{"compound": "ferroelectric orthorhombic hafnium dioxide", "system": "yttrium-on-hafnium substitution, charge +1, spin 1, about C1 symmetry, nucleus: Hf with 7 O at 2.02 to 2.18 Å, 2.18 Å from the atom with the most spin", "method": "r²SCAN on HSE06 geometries", "remark": "a lower, rearranged state exists; the defect's images may have set the spin's place; the electron may be partly the host's own; the isotropic part lacks core polarization", "isotropic hyperfine coupling constant of ¹⁷⁷Hf [MHz]": -13.7, "axial part (A∥ − A_iso)/2 of the ¹⁷⁷Hf hyperfine tensor [MHz]": -0.32}